Calculated properties

Task: estimate the PBEsol ΔSCF on HSE06 geometries result for a Si atom (bonded to 1 H at 1.48 Å and 4 N at 1.79 to 2.08 Å; bonded to the added H; 1.3 Å into the amorphous Si3N4 from the interface at the N face (000-1) of GaN) at interstitial H (charge -1; 1.0 Å into the amorphous Si3N4 from the interface at the N face (000-1) of GaN) in a stack of Si3N4/GaN (polar faces) (remark: atoms' shifts narrowly missed their lab check; one small model of the interface; the frozen core made Si's shifts 12% too large in test molecules).
Answer: Si 2p binding energy shift with respect to the same atom without the defect -1.18 eV, Si 2p chemical shift due to initial-state effects, relative to the same atom in the defect-free system -1.20 eV and final-state relaxation contribution to the Si 2p BE shift vs. the same atom with no defect 0.02 eV

Task: estimate the PBEsol ΔSCF on HSE06 geometries result for a Si atom (bonded to 3 Si at 2.34 to 2.44 Å; 2.1 Å from the defect's centre; 4.9 Å into the Si0.75Ge0.25 from the interface) at a Ge vacancy (charge -2; 6.3 Å into the Si0.75Ge0.25 from the interface) in a stack of SiO2 on Si0.75Ge0.25(001) biaxially strained to the Si lattice constant (remark: atoms' shifts narrowly missed their lab check; one small model of the interface; the alloy is an ordered stand-in; the frozen core made Si's shifts 12% too large in test molecules; not converged with the cell's size).
Answer: Si 2p binding energy shift with respect to the same atom without the defect -0.98 eV and Si 2p chemical shift due to initial-state effects, relative to the same atom in the defect-free system -0.75 eV

Q: What does PBEsol ΔSCF on HSE06 geometries give for a Si atom (bonded to 1 O at 1.65 Å and 3 Si at 2.37 to 2.49 Å; 1.3 Å from the defect's centre; 0.4 Å into the Si from the Si/SiO2 interface at the channel's upper face) at an O vacancy (charge 0; 0.1 Å into the amorphous SiO2 from the Si/SiO2 interface at the channel's upper face) in a stack of Hf0.5Zr0.5O2/SiO2/Si(001) (remark: atoms' shifts narrowly missed their lab check; one small model of the interface; the frozen core made Si's shifts 12% too large in test molecules)?
A: The Si 2p core-level shift relative to the mean binding energy inside defect-free Si is 1.07 eV, the initial-state contribution to the Si 2p core-level shift relative to the mean line position inside the defect-free Si is 0.79 eV and the final-state shift ΔEFS(Si 2p) from the mean line inside defect-free Si is 0.28 eV.

Task: estimate the PBEsol ΔSCF on r2SCAN geometries result for Al on Ge's site next to Si on Ge's site in alpha-quartz GeO2 (P3121) (charge -1, atom: Si with 4 O at 1.59 to 1.65 Å, part of the defect) (remark: such values missed their lab check; the frozen core may make Si's shifts 10 to 20% too large).
Answer: Si 2p binding energy minus that of silicon substituting for germanium in charge state 0 -0.97 eV

Q: What does HSE06 ΔSCF on r2SCAN geometries give for Al-site Ca paired with Al-site Si in wurtzite AlN (P63mc) (charge 0, atom: Si with 4 N at 1.71 to 1.79 Å, part of the defect) (remark: such values missed their lab check; the frozen core may make Si's shifts 10 to 20% too large)?
A: The Si 2p binding energy minus that of silicon substituting for aluminum in charge state +1 is -0.68 eV.

Q: What does PBEsol ΔSCF on HSE06 geometries give for a Si atom (bonded to 4 O at 1.57 to 1.79 Å; 3.3 Å from the defect's centre; 3.6 Å into the amorphous SiO2 from the interface) at an O vacancy (charge +2; 1.3 Å into the amorphous SiO2 from the interface) in a stack of amorphous SiO2 on β-Ga2O3(-201) (remark: atoms' shifts narrowly missed their lab check; one small model of the interface; includes a wider rearrangement of the stack; atoms move off their sites; the frozen core made Si's shifts 12% too large in test molecules)?
A: The Si 2p binding energy shift with respect to the same atom without the defect is 0.96 eV, the Si 2p chemical shift due to initial-state effects, relative to the same atom in the defect-free system is 0.83 eV and the final-state relaxation contribution to the Si 2p BE shift vs. the same atom with no defect is 0.13 eV.

Task: estimate the HSE06 ΔSCF result for a Si atom (bonded to 4 O at 1.61 to 1.64 Å; bonded to the added O; 2.6 Å into the amorphous SiO2 from the Si/SiO2 interface at the channel's upper face) at interstitial O (charge 0; 1.4 Å into the amorphous SiO2 from the Si/SiO2 interface at the channel's upper face) in a stack of HfO2/SiO2/Si(001) (remark: atoms' shifts narrowly missed their lab check; one small model of the interface; atoms move off their sites; the frozen core made Si's shifts 12% too large in test molecules).
Answer: Si 2p binding energy shift with respect to the same atom without the defect -0.08 eV

Task: estimate the HSE06 ΔSCF result for a Si atom (bonded to 3 O at 1.62 to 1.65 Å and 1 Si at 2.51 Å; 1.3 Å from the defect's centre; 5.3 Å into the amorphous SiO2 from the interface) at an O vacancy (charge 0; 4.5 Å into the amorphous SiO2 from the interface) in a stack of SiO2 on Si0.5Ge0.5(001) strained to Si (remark: atoms' shifts narrowly missed their lab check; one small model of the interface; the alloy is an ordered stand-in; the frozen core made Si's shifts 12% too large in test molecules).
Answer: Si 2p binding energy shift with respect to the same atom without the defect -0.59 eV

Task: estimate the PBEsol ΔSCF on HSE06 geometries result for a Si atom (bonded to 4 N at 1.66 to 1.84 Å; 2.9 Å from the defect's centre; 4.5 Å into the amorphous Si3N4 from the other interface) at a Si dangling bond (backed by three N) with Sb in place of the Si (charge 0; 6.6 Å into the amorphous Si3N4 from the interface) in a stack of SiO2 on Si3N4 (remark: atoms' shifts narrowly missed their lab check; one small model of the interface; the frozen core made Si's shifts 12% too large in test molecules).
Answer: Si 2p binding energy shift with respect to the same atom without the defect -0.21 eV, Si 2p chemical shift due to initial-state effects, relative to the same atom in the defect-free system -0.16 eV and final-state relaxation contribution to the Si 2p BE shift vs. the same atom with no defect -0.05 eV

Q: What does PBEsol ΔSCF on HSE06 geometries give for a Si atom (bonded to 3 Si at 2.36 to 2.51 Å; 2.1 Å from the defect's centre; 8.9 Å into the Si from the interface) at a Si vacancy (charge 0; 8.6 Å into the Si from the interface) in a stack of SiO2 on Si(110) (remark: atoms' shifts narrowly missed their lab check; one small model of the interface; the frozen core made Si's shifts 12% too large in test molecules)?
A: The Si 2p binding energy shift with respect to the same atom without the defect is 0.03 eV, the Si 2p chemical shift due to initial-state effects, relative to the same atom in the defect-free system is 0.48 eV and the final-state relaxation contribution to the Si 2p BE shift vs. the same atom with no defect is -0.45 eV.

Task: estimate the PBEsol ΔSCF on HSE06 geometries result for a Si atom (bonded to 1 H at 1.44 Å and 3 O at 1.61 to 1.64 Å; bonded to the added H; 2.6 Å into the amorphous SiO2 from the interface at the Si face (0001) of 4H-SiC) at an O vacancy with added 2 H (charge 0; 1.0 Å into the amorphous SiO2 from the interface at the Si face (0001) of 4H-SiC) in a stack of SiO2 on the basal planes of 4H-SiC (remark: atoms' shifts narrowly missed their lab check; one small model of the interface; the frozen core made Si's shifts 12% too large in test molecules; includes this model's interface dipole).
Answer: Si 2p CLS vs. the mean BE inside defect-free 4H-SiC 1.35 eV, initial-state (IS) core-level shift ΔEIS of Si 2p, with the mean binding energy inside defect-free 4H-SiC taken as zero 0.12 eV and core-hole screening component of the silicon 2p XPS shift from the mean peak position inside the 4H-SiC without the defect 1.23 eV

Task: estimate the r2SCAN ΔSCF on HSE06 geometries result for a Si atom (bonded to 1 F at 1.65 Å, 1 N at 1.76 Å and 2 Si at 2.35 to 2.42 Å; bonded to the added F; 1.1 Å into the Si from the interface) at an N vacancy with added 2 F (charge +1; 0.2 Å into the Si from the interface) in a stack of Si3N4 on (001) silicon (remark: atoms' shifts narrowly missed their lab check; one small model of the interface; the frozen core made Si's shifts 12% too large in test molecules).
Answer: Si 2p binding energy shift with respect to the same atom without the defect 0.65 eV